Computed values

| crystal | symmetry | method | magnetic moment [μB per atom] |
|---|---|---|---|
| Ni2PdCo | R-3m | DFT (PBEsol) | 0.81 |